Computed values

Compound & System & Theory & Remark & Result \\
\hline
freestanding nanosheet of polar Pmn2_1-phase HfO2 with (011) faces and 5 cation layers & indexed on a 3.4 × 5.1 × 3.8 Å cell, with 2 H2O taken up on each face per 43 Å² cell, faces named by its polarization as cut & r2SCAN+rVV10 & not checked against measurements; the film left that phase as it relaxed, and what it became depends on the search & distance between cation planes 1 and 2, counting from the positively polarised side 3.143 angstrom; distance between cation planes 2 and 3, counting from the positively polarised side 3.153 angstrom; distance between cation planes 3 and 4, counting from the positively polarised side 3.149 angstrom; distance between cation planes 4 and 5, counting from the positively polarised side 3.136 angstrom \\
free-standing ZrO2 slab (parent phase: polar orthorhombic Pca21, orientation: (001), cation layers: 4) & polar axis along c, uptake of 2 H2O per face per 27 Å² cell, face polarity as cut & r2SCAN+rVV10 & not checked against measurements; the film left that phase as it relaxed, and what it became depends on the search & distance between cation planes 1 and 2, counting from the positively polarised side 2.753 angstrom; distance between cation planes 2 and 3, counting from the positively polarised side 2.388 angstrom; distance between cation planes 3 and 4, counting from the positively polarised side 2.750 angstrom \\
T-phase (P42/nmc) Hf0.5Zr0.5O2 (112) film with 16 layers of metal ions and vacuum on both sides & clean slab, Hf and Zr on alternating planes, indexed to a 3.6 × 3.6 × 5.2 Å bulk cell & r2SCAN+rVV10 & not checked against measurements; it may have no barrier to the lower form; only metastable & separation of cation layers 1 and 2 (layer 1 outermost, mean of the two faces) 1.494 angstrom; separation of cation layers 2 and 3 (layer 1 outermost, mean of the two faces) 2.047 angstrom; separation of cation layers 3 and 4 (layer 1 outermost, mean of the two faces) 1.762 angstrom; separation of cation layers 4 and 5 (layer 1 outermost, mean of the two faces) 1.832 angstrom; separation of cation layers 5 and 6 (layer 1 outermost, mean of the two faces) 1.810 angstrom; separation of cation layers 6 and 7 (layer 1 outermost, mean of the two faces) 1.809 angstrom \\